intermetallic LiAgIn2 (Fm-3m, #225) was studied in GAM, where its volume equals 21.6 Å³/atom. Within PBEsol, intermetallic Ba2Au (P-3m1, #164) (shear strain of +1.5% between the [11-20] and [0001] directions) (remark: without LO-TO splitting) is found to have a highest zone-center phonon of 90 cm-1. potassium silver iridium chloride (K2AgIrCl6) (P-3m1, #164) was studied in HSE06 (remark: without LO-TO splitting), where its highest zone-center phonon equals 323 cm-1. Within rVV10, Ga8TeSe7 (P3m1) (remark: without LO-TO splitting) is found to have a highest zone-center phonon of 284 cm-1. Within r2SCAN, gallium scandium aluminum nitride (GaSc2AlN4) (Pmmm, #47) is found to have a lowest optical phonon at the zone centre (negative if imaginary) of 34.98 cm⁻¹. Within PET-OMat-S (machine-learned potential), barium gallium telluride (BaGa2Te4) (Cccm, #66) is found to have a volume of 36.9 Å³/atom. Within r2SCAN, molybdenum palladium selenide (Mo3PdSe8) (R-3, #148) (remark: without LO-TO splitting) is found to have a highest zone-center phonon of 217 cm-1. AsSeBr (P21/m, #11) was studied in HSE06+D3, where its calculated smallest direct gap equals 1.679 eV. Within PET-OMAD-S (machine-learned potential), AgCsH4N2 (Pm, #6) is found to have a volume of 13.1 Å³/atom. HfSn2 (Cmcm) (-0.75% biaxial strain in the (001) plane) was studied in r2SCAN, where its density of states within about 0.2 eV of the Fermi level equals 0.324 states/eV per atom, its energy relative to the unstrained cell equals 1.097 meV/atom and its mean in-plane stress, positive in tension equals -0.960 GPa. Within PBEsol, Si2S3O (C2, #5) (biaxial ε_∥ = +2%, (010) plane) is found to have an energy relative to the unstrained cell of 4.024 meV/atom and a mean in-plane stress, positive in tension of 1.549 GPa. PtCuAl (Imm2) was studied in r2SCAN, where its resistivity at 300 K equals 6.8 μΩ cm.